DFT results

compound, symmetry, system, method, remark, result
wurtzite InSb, -, uniaxial [11-20] strain of +3.6%, DFT (PBE), -, total energy per atom referenced to zero strain 6.971 meV per atom; uniaxial stress σ (positive in tension) 1.712 GPa
SnGe7, "R3, rhombohedral", +3.6% isotropic strain within the (0001) plane, DFT (PBE), -, mean atomic volume 24.1 A^3/atom
YSc2In2N5, "Imm2, orthorhombic", -, PET-MAD-S 1.6+D3(BJ) (machine-learned potential), -, mean atomic volume 12.4 A^3/atom
Cs2SiCl2F4, "I4/mmm, tetragonal", -0.5% isotropic strain within the (110) plane, r2SCAN meta-GGA, -, electron effective mass 0.51 m₀
PF4I, "P4/nmm, tetragonal", -, DFT (PBE), -, formation energy per atom -1.83 eV atom⁻¹
WMo3Se2Te6, "P-6m2, hexagonal", under +1.12% shear between [11-20] and [1-100], PBE0@PBE, -, theoretical lowest direct bandgap 1.769 eV
Cd2HfSnO6, "R3, rhombohedral", -, SevenNet-0 (machine-learned potential), -, isotropic shear modulus μ (Hill approximation) 67.33 GPa; Hill Young's modulus EH 176.2 GPa; C11 271.3 GPa; C12 132.6 GPa; C13 104.5 GPa; C33 187.7 GPa
Pb2ZrTiO6, "P4/mmm, tetragonal", at 9 gigapascals, DFT (PBE), -, mean atomic volume 13.0 A^3/atom
Zn3InGaO6, "R3m, rhombohedral", "uniaxially strained by +3% along [0001], zero transverse strain", DFT-LDA, -, hole effective mass mh* harmonically averaged over directions 0.767 m₀
MgHgTe2, Fd-3m, -, DFT-LDA, doubtful: it includes the strain energy of another functional's geometry, formation energy per atom -0.36 eV atom⁻¹
WMoS6, "Amm2, orthorhombic", -, DFT (PBEsol), doubtful, b lattice parameter 10.97 Å
CaHBr, P4/nmm, +1% biaxial strain in the (001) plane, r2SCAN+D3(BJ), -, "total energy per atom referenced to zero strain 0.823 meV per atom; average in-plane normal stress (+ tensile, − compressive) 0.669 GPa"